Simulation summary

Q: What does DFT-PBE give for HfSi<sub>3</sub>O<sub>8</sub> in Immm (on the lattice of GeSi3O8)?
A: The calculated minimum direct band gap is 3.905 eV.

Q: What does HSE06@PBE give for Ge2SbAsS5 in P3m1?
A: The calculated minimum direct band gap is 0.747 eV.

Task: estimate the HSE06@PBE result for HgZn<sub>5</sub>Te<sub>6</sub> in Cm (-1% biaxial strain in the (100) plane).
Answer: calculated minimum direct band gap 1.673 eV

Q: What does DFT-HSE06 give for orthorhombic BaTiO<sub>3</sub>?
A: The calculated minimum direct band gap is 3.933 eV.
In experiments on BaTiO3 (tetragonal, P4mm), the smallest direct gap is 3.13 eV (single crystal, 298 K, from k^2 extrapolation, optical absorption edge).

Task: estimate the GW (G0W0@LDA) result for wurtzite BeTe (-3.6% biaxial strain in the (0001) plane, other dimensions held).
Answer: calculated minimum direct band gap 3.964 eV
As measured, unstrained BeTe (F-43m) has a smallest direct gap of 4.1 eV (298 K).

Q: What does HSE06@PBE give for AlB<sub>3</sub>As<sub>4</sub> in P-43m?
A: The calculated minimum direct band gap is 1.576 eV.

Q: What does B3LYP give for Pb<sub>5</sub>HgS<sub>3</sub>Te<sub>3</sub> in P3m1?
A: The calculated minimum direct band gap is 1.522 eV.

Q: What does HSE03 give for ordered Hf<sub>0.25</sub>Zr<sub>0.75</sub>O<sub>2</sub> in C2/m?
A: The calculated minimum direct band gap is 4.963 eV.